DFT results

At the DD-r2SCAN level, an As dopant on an O site in α-quartz silicon dioxide (charge-state-specific ground-state geometry) (remark: the spin is unsure; not checked against measurements) shows a P_min (q = +1, E_F at VBM), lowest principal value of the elastic dipole tensor P_ij (P > 0 for expansion) of -3.2 eV, a second-largest principal value of the elastic dipole tensor P_ij at q = +1 with the Fermi level at the valence band edge (positive sign for expansion) of 5.5 eV and a maximum eigenvalue of the elastic dipole tensor P_ij for q = +1 and E_F = E_VBM (positive = expansive) of 11.9 eV. At the B2GP-PLYP-D3(BJ)//ωB97X-D3(BJ) level, the gas-phase ion-pair formation e⁻ + Hf(vinyl)Cl3 → HfCl3⁺ + C2H3⁻ + e⁻ (remark: not checked against measurements) shows a thermochemical onset at 0 K of 10.95 eV. At the HSE06 level, O-vacancy defect in a-In-Ga-Zn-O of metal composition In:Ga:Zn = 1:1:4 (atomic) (site-averaged (3 sites), O site coordinated by 1 In + 3 Zn) (remark: a learned potential made the glass; probably too shallow; leaves out levels buried in the valence band; some of its traps are shallow in r2SCAN, and may ionise in a larger cell) shows an E_KS − E_CBM for the filled defect level, q = 0 of -1.40 eV. At the r2SCAN level, SiGe (F-43m) with 6.25% of the Ge atoms replaced by Bi (1.5×10²¹ cm⁻³) (ordered alloy, neutral dopants in a periodic supercell, undoped r2SCAN lattice parameters, without SOC) (remark: not checked against measurements) shows an rms electron–impurity matrix element times supercell volume at momentum transfer 1.13 Å⁻¹, 0.07 eV from the band edge of 110 eV Å³. At the PBEsol ΔSCF on HSE06 geometries level, a Hf atom (bonded to 5 O at 2.03 to 2.31 Å; 2.1 Å from the defect's centre; 2.8 Å into the amorphous HfO2 from the interface) at an O vacancy (charge -1; spin moment 1 μB; 1.7 Å into the amorphous HfO2 from the interface) in a stack of a-HfO2-coated a-Al2O3 (remark: atoms' shifts narrowly missed their lab check; one small model of the interface; the mean of any spin-split line; includes a wider rearrangement of the stack; the frozen core made Hf's shifts 21% too large in test molecules) shows a Hf 4f core-level shift (CLS) referenced to the same atom in the defect-free cell of -1.30 eV. At the RPBE//rev-vdW-DF2 level, the reaction MoCp2* → Mo(cyclo[CCHCHCHCH])(Cp)* + H* on Mo(321) (remark: this method puts whole depositions too far uphill) shows a reaction energy for separately adsorbed reactants and products of -1.01 eV. At the r2SCAN level, Ge on N's site in wurtzite AlN in P63mc (net spin 1 μB at charge +4 and 2 μB at charge +3) (remark: one charge is never the lowest (negative U); an unsure charge correction) shows a configuration-coordinate difference ΔQ between the q = +4 and q = +3 equilibrium geometries of 4.96 amu^½ Å and a ΔR_max between charge states +4 and +3 of 0.52 Å. According to r2SCAN, 4H-SiC (P63mc) at a substitutional As doping level of 3.8×10²⁰/cm³ (0.781% of C lattice sites) (periodic neutral impurity centers of 3m symmetry, hexagonal site with a first shell of 4 Si, pristine r2SCAN lattice vectors, non-SOC calculation) (remark: the same calculation in HSE06 missed its lab check; another form is close in energy, and other methods may prefer it) has an electron effective mass from the plasma frequency (undoped host, rigid bands, same n) of 0.407 mₑ and an unscreened plasma frequency ħω_p (rigid-band model of the undoped host, same electron density) of 1.13 eV. According to r2SCAN molecular dynamics, the recoil ejection of OH from the surface of aminated monoclinic HfO2(001), with 3.8 bridging NH2 and 3.8 bridging OH per nm² (recoil: 8.422 eV to whole OH, direction: outward normal, O-Hf bonds to surface: 2, depth of group's O below highest atom: 1.69 Å, cell: 1.06 nm², temperature: 0 K, one trajectory) has a potential energy gain after 5.57 fs of 0.70 eV, a potential energy gain after 11.5 fs of 2.07 eV, a potential energy gain after 18.05 fs of 3.29 eV, a potential energy gain after 24.18 fs of 4.23 eV, a potential energy gain after 32.19 fs of 5.11 eV and a potential energy gain after 41.8 fs of 5.59 eV. According to PBEsol, Ga-doped monoclinic ZrO2 (P21/c) with Ga on 12.5% of cation sites and charge-compensating vacancies on 3.12% of O sites (Zr28Ga4O62 SQS supercell, one configuration, matched to the polar phase's (001) plane at 0% biaxial strain, own lowest-energy orientation) (remark: not checked against measurements) has a mean static k value at fixed strain of 20.7, an ε_⊥ at constant strain (long axis ∥ film normal, twofold axis in the film plane) of 17.4, an ε_∞ (mean) of 5.21, a smallest principal component of the clamped static dielectric tensor of 17.3, an intermediate principal static κ at fixed strain of 21.8 and an ε_max^S (static, largest principal value) of 23.1. At the scalar-relativistic LDA level, the isolated neutral Ga–Hg diatomic system (state: lowest found, energy reference: free atoms) (remark: not checked against measurements) shows an interaction potential at an internuclear distance of 2.4 Å of -0.552 eV and an interaction potential at an internuclear distance of 2.6 Å of -0.664 eV. According to rev-vdW-DF2, NH2 on Si-terminated t-WSi2(112) (1.24 nm² surface supercell) (remark: not checked against measurements; the surface itself rearranges) has a mean reaction energy per adsorbate for forming the adlayer from NH3(g) and H2(g), at 13.7 nm⁻² of -0.50 eV and a mean reaction energy per adsorbate for forming the adlayer from NH3(g) and H2(g), at 16.1 nm⁻² of -0.26 eV. According to BEEF-vdW on rescaled rev-vdW-DF2 geometries, Rh substituting for one Al atom at a depth of 4.4 Å in Al/Ir-terminated IrAl(110) (remark: the same calculation in rev-vdW-DF2 missed its lab check on pure metals) has an E_f(Rh_Al) with respect to solid Rh and Al of 3.31 eV. According to HSE06, O_i point defect near the interface of a-HfO2 on a-InGaZn4O7 (2.8 Å into the amorphous InGaZn4O7 from interface 1, bonded to 1 In + 1 O + 1 Zn at charge +1, bonded to 1 Ga + 3 Zn at charge -2, Fermi level at the VBM of amorphous InGaZn4O7, against O2 molecules) (remark: one site in one model; its depth differs with its charge; not checked against measurements) has a defect formation energy in charge state -2 of 4.79 eV. According to harmonic transition-state theory on rev-vdW-DF2, the elementary step CH2NH2* + * → CHNH2* + H* on Mo3Si(110) with Si termination (remark: this method missed its lab check on barriers) has a log10 k_f(200 °C) in s⁻¹ of 4.3, a log10 k_f(300 °C) in s⁻¹ of 5.7, a log10 k_f(400 °C) in s⁻¹ of 6.8 and a log10 of the backward rate constant in site⁻¹ s⁻¹ at 300 °C and unit coverages of 9.6. At the ωB97M-V//r2SCAN+rVV10 level, the reaction Hf* + 4 F* + 3 Al(CH3)3(g) → HfF(CH3)3(g) + 3 AlF(CH3)2(g) at the added Hf atom (originally bonded to 6 F) on HfF4(100) slab with one more HfF4 unit (surface unit cell of 1.52 nm²) (remark: r2SCAN+rVV10 missed its lab check on which materials etch) shows an energy change of the overall reaction per etched atom of 2.84 eV.